DFT results

According to r²SCAN+rVV10 with the RPA's correction, the point defect V_S[0] in CaZrS3 (R-3, rhombohedral) has a RPA-corrected sulfur vacancy formation energy of 4.49 eV.